Simulation summary

tetragonal Ag₂BInS₄ [I4̄] was studied in the study of doping limits (r²SCAN, against HSE06's band edges), where its n-type doping limit below the conduction-band bottom equals 0.844 eV and its p-type doping limit above the valence-band top equals 0.07 eV. monoclinic GeIrSe [P2₁] was studied in the study of doping limits (r²SCAN, against HSE06's band edges), where its n-type doping limit below the conduction-band bottom equals 0.08 eV and its p-type doping limit above the valence-band top equals 0.33 eV. Within the study of doping limits (r²SCAN+rVV10, against HSE06's band edges), orthorhombic BaCuTe₃Y [Cmcm] is found to have a n-type doping limit below the conduction-band bottom of 0.32 eV, a p-type doping limit above the valence-band top of -0.34 eV and a lower doping limit of -0.34 eV. Within the study of doping limits (r²SCAN, against HSE06's band edges), YAsTe [Pnma] is found to have a n-type doping limit below the conduction-band bottom of -0.358 eV and a p-type doping limit above the valence-band top of -0.46 eV. ScAlO3 perovskite [Pnma] was studied in the study of doping limits (r²SCAN, against HSE06's band edges), where its n-type doping limit below the conduction-band bottom equals 1.12 eV, its p-type doping limit above the valence-band top equals 0.74 eV and its lower doping limit equals 0.74 eV. Within the study of doping limits (r²SCAN, against HSE06's band edges), pyrochlore yttrium dititanate is found to have a n-type doping limit below the conduction-band bottom of 0.428 eV and a p-type doping limit above the valence-band top of 1.56 eV. Within the study of doping limits (r²SCAN+rVV10, against HSE06's band edges), orthorhombic potassium selenide (K₂Se) [Pnma] is found to have a n-type doping limit below the conduction-band bottom of -0.55 eV and a p-type doping limit above the valence-band top of -0.03 eV. Cu2Ga2TeSe3 [C2] was studied in the study of doping limits (r²SCAN, against HSE06's band edges), where its n-type doping limit below the conduction-band bottom equals 0.45 eV and its p-type doping limit above the valence-band top equals -0.19 eV. Mg4ZnO5 [C2/m] was studied in the study of doping limits (r²SCAN, against HSE06's band edges), where its n-type doping limit below the conduction-band bottom equals 1.337 eV and its p-type doping limit above the valence-band top equals 0.35 eV. HfGeTe4 [Cmc21] was studied in the study of doping limits (r²SCAN+rVV10, against HSE06's band edges), where its n-type doping limit below the conduction-band bottom equals 0.04 eV and its p-type doping limit above the valence-band top equals -0.70 eV. Within the study of doping limits (r²SCAN, against HSE06's band edges), α-BaCu₂Se₂ is found to have a n-type doping limit below the conduction-band bottom of 1.28 eV, a p-type doping limit above the valence-band top of -0.60 eV and a higher doping limit of 1.28 eV. monoclinic Al₂Cu₂SeTe₃ [C2] was studied in the study of doping limits (r²SCAN+rVV10, against HSE06's band edges), where its n-type doping limit below the conduction-band bottom equals 1.20 eV, its p-type doping limit above the valence-band top equals -0.22 eV and its lower doping limit equals -0.22 eV.